Calculated properties

Formula  Space group  Case  Functional  Remark  Result
Rb2PdF2Cl2  Pmm2  -  optB88-vdW  -  electron effective mass 1.39 m_e
Bi2BaS4  R-3m  -  rVV10  -  formation energy -1.0 eV/atom
chalcopyrite magnesium silicon arsenide  I-42d  -  r²SCAN  -  formation energy -0.4 eV/atom
YNbO4 (yttrium niobate)  Cmc2_1  -  PBEsol  -  electron effective mass 1.48 m_e
BaAg2Si2  I4/mmm  on the lattice of BaAg2Ge2  PET-OMAD-S (machine-learned potential)  -  lowest optical phonon at the zone centre (negative if imaginary) 61.80 cm⁻¹
Co2WB4  Immm  -  r²SCAN  -  density 10.07 g/cm³; mean distance to the nearest neighbour 1.926 Å; lattice constant a 3.011 Å; lattice constant b 3.056 Å; lattice constant c 12.36 Å; mean distance from the W site to its 12 nearest neighbours 2.365 Å
Y3Au2In  P4/mmm  -1% biaxial strain in the (100) plane  HSE06  -  volume 24 Å³/atom
RuTi2NbN4  P3m1  constrained to the NbMo2RuN4 lattice  PBEsol  -  mean distance to the nearest neighbour 2.150 Å; mean distance from the Ti site to its 6 nearest neighbours 2.155 Å
AlAgCo2  P3m1  +2% uniaxial deformation along [1-100], cell otherwise fixed  r²SCAN  -  density of states within about 0.2 eV of the Fermi level 0.447 states/eV per atom; mean Fermi velocity 4.181 10⁵ m/s; spin polarisation near the Fermi level -37.97 %; largest spin moment on one atom 2.096 μB; energy relative to the unstrained cell 3.522 meV/atom; uniaxial stress, positive in tension 4.228 GPa
BiAgLi2S4  I-42m  -  r2SCAN+D4  doubtful  mean electronic relative permittivity 9.160; long-wavelength refractive index (mean over directions) 3.026
B2NP  I-42d  -  GLLB-SC  -  hole mass (harmonic mean over directions) 0.942 m_e
Zr5HfC3N3  P3m1  -  r²SCAN  -  volume 12 Å³/atom